DFT results

formula & symmetry & functional & differential Raman cross-section per unit volume of the most intense peak above 50 cm⁻¹ [10⁻⁹ per cm and steradian] & Raman efficiency summed over all non-longitudinal modes above 50 cm⁻¹ [10⁻⁹ per cm and steradian] & strongest-peak-to-total Raman area ratio A$_{peak}$/A$_{total}$ [%] & highest zone-centre vibrational wavenumber excluding the longitudinal-optical (LO) shift [cm-1] \\
\hline
KTb2CuSe4 & Cmcm & r2SCAN meta-GGA & 444.3 & 2070.2 & 21 & 209 \\
CaFe2O4-type BaLa$_2$O$_4$ & - & r2SCAN meta-GGA & 60.9 & 537.6 & 11 & 538 \\
BaMg$_2$Bi$_2$ & #164 & r²SCAN+rVV10 & 2204.3 & 4758.3 & 46 & 233 \\